Simulation summary

When a parallel bilayer of H-WTe2 on SnS2 in AbC CaC stacking (atomic planes listed from the bottom, A/B/C for anions, layers strained to share one in-plane unit cell) is calculated with r2SCAN+rVV10 (remark: not checked against measurements; rough, as the gap is nearly or fully closed), the energy relative to AbC AbA stacking is 71.93 meV per unit cell, the vertical separation between the closest atomic planes of neighboring layers is 3.996 Å and the ΔV (top vacuum − bottom vacuum) is 178.6 mV.
When a parallel bilayer of H-WTe2 on PtS2 in AbC BcB stacking (sites lettered from the bottom, anions in capitals, strained to a common lattice) is calculated with rev-vdW-DF2 (remark: not checked against measurements; sensitive to the choice of valence shells), the energy relative to AbC AbA stacking is -13.68 meV per unit cell and the vertical separation between the closest atomic planes of neighboring layers is 3.144 Å.